First-principles data

When Mo(CO) on the (110) surface of molybdenum is calculated with optB88-vdW//rev-vdW-DF2 (remark: the same calculation in rev-vdW-DF2 missed its lab check), the formation energy (against Mo(s), CH4(g), H2O(g) and H2(g)) is 1.59 eV. We ran HISS on interstitial O in amorphous InGaZnO4 of low density (5.24 g/cm³) (at a site where it rests at charge 0 as a peroxide ion, with O bonded to Ga at 1.93 Å, Zn at 2.25 Å, In at 2.48 Å, and O bonded to Zn at 2.11 Å, In at 2.15 Å, Zn at 2.38 Å, Fermi level at the conduction band minimum, against ½O2) (remark: a learned potential made the glass; not checked against measurements, and a related check on crystals missed; a single hole may be bound too weakly; one site in one model; a lower form of another sort isn't counted) and found that its formation energy (charge -1) is -0.46 eV.